Calculated properties

We ran r2SCAN + SOC on electrons in Sr2AuP in P21/m (remark: The undoped crystal's own electrons and holes change the coefficient by 10 μV/K or more up to 10¹⁸ per cm³ at 900 K, and the second set's often at heavier doping and lower temperature too. Those values hang on the gap, and on giving electrons and holes the same relaxation time. r2SCAN usually makes a gap too narrow. HSE06 gives these bands a gap of 1.18 eV) and found that its Seebeck coefficient α for a doping density of 1e+18/cm³ at 900 K is -529 μV/K, its Seebeck coefficient α for a doping density of 1e+19/cm³ at 900 K is -430 μV/K, its Seebeck coefficient α for a doping density of 1e+20/cm³ at 900 K is -243 μV/K and its Seebeck coefficient α for a doping density of 1e+21/cm³ at 900 K is -116 μV/K.

We ran HSE06 + SOC on n-type carriers in orthorhombic BaLaCuSeS₂ in #63 and found that its Seebeck coefficient α for a doping density of 1e+18/cm³ at 900 K is -578 μV/K, its Seebeck coefficient α for a doping density of 1e+19/cm³ at 900 K is -381 μV/K and its Seebeck coefficient α for a doping density of 1e+20/cm³ at 900 K is -192 μV/K.

We ran HSE06 + SOC on n-type carriers in orthorhombic Mg₂InSbN₄ in #31 and found that its Seebeck coefficient α for a doping density of 1e+18/cm³ at 900 K is -428 μV/K, its Seebeck coefficient α for a doping density of 1e+19/cm³ at 900 K is -236 μV/K and its Seebeck coefficient α for a doping density of 1e+20/cm³ at 900 K is -86 μV/K.

We ran HSE06 + SOC on n-type carriers in orthorhombic ZrSe₅ in #63 and found that its Seebeck coefficient α for a doping density of 1e+18/cm³ at 900 K is -29 μV/K, its Seebeck coefficient α for a doping density of 1e+19/cm³ at 900 K is -88 μV/K, its Seebeck coefficient α for a doping density of 1e+20/cm³ at 900 K is -170 μV/K and its Seebeck coefficient α for a doping density of 1e+21/cm³ at 900 K is -47 μV/K.

When n-type carriers in monoclinic Sr₂ZnAsN in #11 is calculated with r2SCAN + SOC (remark: The undoped crystal's own electrons and holes change the coefficient by 10 μV/K or more up to 10¹⁸ per cm³ at 900 K, and the second set's often at heavier doping and lower temperature too. Those values hang on the gap, and on giving electrons and holes the same relaxation time. r2SCAN usually makes a gap too narrow. HSE06 gives these bands a gap of 1.50 eV), the Seebeck coefficient α for a doping density of 1e+18/cm³ at 900 K is -584 μV/K, the Seebeck coefficient α for a doping density of 1e+19/cm³ at 900 K is -523 μV/K, the Seebeck coefficient α for a doping density of 1e+20/cm³ at 900 K is -328 μV/K and the Seebeck coefficient α for a doping density of 1e+21/cm³ at 900 K is -142 μV/K.

We ran HSE06 + SOC on n-type carriers in triclinic IrP₃O₉ in #2 and found that its Seebeck coefficient α for a doping density of 1e+18/cm³ at 900 K is -765 μV/K, its Seebeck coefficient α for a doping density of 1e+19/cm³ at 900 K is -566 μV/K, its Seebeck coefficient α for a doping density of 1e+20/cm³ at 900 K is -368 μV/K and its Seebeck coefficient α for a doping density of 1e+21/cm³ at 900 K is -173 μV/K.

We ran r2SCAN + SOC on electrons in MgSnAsP in I212121 and found that its Seebeck coefficient α for a doping density of 1e+18/cm³ at 900 K is -479 μV/K, its Seebeck coefficient α for a doping density of 1e+19/cm³ at 900 K is -302 μV/K, its Seebeck coefficient α for a doping density of 1e+20/cm³ at 900 K is -210 μV/K and its Seebeck coefficient α for a doping density of 1e+21/cm³ at 900 K is -138 μV/K.

When holes in Cs2Te2 in Pbam is calculated with r2SCAN + SOC (remark: The undoped crystal's own electrons and holes change the coefficient by 10 μV/K or more up to 10¹⁸ per cm³ at 900 K, and the second set's often at heavier doping and lower temperature too. Those values hang on the gap, and on giving electrons and holes the same relaxation time. r2SCAN usually makes a gap too narrow. HSE06 gives these bands a gap of 1.74 eV), the Seebeck coefficient α for a doping density of 1e+18/cm³ at 900 K is 700 μV/K, the Seebeck coefficient α for a doping density of 1e+19/cm³ at 900 K is 533 μV/K, the Seebeck coefficient α for a doping density of 1e+20/cm³ at 900 K is 339 μV/K and the Seebeck coefficient α for a doping density of 1e+21/cm³ at 900 K is 168 μV/K.

When p-type carriers in orthorhombic AgGaSeS in #24 is calculated with HSE06 + SOC, the Seebeck coefficient α for a doping density of 1e+18/cm³ at 900 K is 748 μV/K, the Seebeck coefficient α for a doping density of 1e+19/cm³ at 900 K is 550 μV/K, the Seebeck coefficient α for a doping density of 1e+20/cm³ at 900 K is 356 μV/K and the Seebeck coefficient α for a doping density of 1e+21/cm³ at 900 K is 176 μV/K.

When holes in La3YO6 in R-3 is calculated with HSE06 + SOC (remark: The holes are so heavy that they may hop rather than move in bands, which the calculation assumes), the Seebeck coefficient α for a doping density of 1e+18/cm³ at 900 K is 869 μV/K, the Seebeck coefficient α for a doping density of 1e+19/cm³ at 900 K is 671 μV/K, the Seebeck coefficient α for a doping density of 1e+20/cm³ at 900 K is 472 μV/K and the Seebeck coefficient α for a doping density of 1e+21/cm³ at 900 K is 274 μV/K.

When n-type carriers in hexagonal Ti₃GaC₂ in #194 is calculated with r2SCAN + SOC (remark: The undoped crystal's own electrons and holes change the coefficient by 10 μV/K or more up to 10²¹ per cm³ at 300 K, up to 10²¹ at 600 K and up to 10²¹ at 900 K, and the second set's often at heavier doping and lower temperature too. Those values, of which some even have their sign reversed, hang on the overlap, and on giving electrons and holes the same relaxation time. r2SCAN can close a real gap. HSE06 gives these bands no gap), the Seebeck coefficient α for a doping density of 1e+18/cm³ at 900 K is 26 μV/K, the Seebeck coefficient α for a doping density of 1e+19/cm³ at 900 K is 26 μV/K, the Seebeck coefficient α for a doping density of 1e+20/cm³ at 900 K is 26 μV/K and the Seebeck coefficient α for a doping density of 1e+21/cm³ at 900 K is 26 μV/K.

We ran r2SCAN + SOC on holes in Zn3BeS4 in I-42m and found that its Seebeck coefficient α for a doping density of 1e+18/cm³ at 900 K is 746 μV/K, its Seebeck coefficient α for a doping density of 1e+19/cm³ at 900 K is 548 μV/K, its Seebeck coefficient α for a doping density of 1e+20/cm³ at 900 K is 351 μV/K and its Seebeck coefficient α for a doping density of 1e+21/cm³ at 900 K is 168 μV/K.